At the PBEsol level, the (100) surface of Ti6RuFe [I4/mmm] (6.3 Å film) shows a work function of 4.24 eV.
According to BLYP, a (11-20) slab of SrPdP (strontium palladium phosphide) [P-6m2] (6.1 Å thick film) has a density of states within about 0.2 eV of the Fermi level of 0.993 states/eV per atom.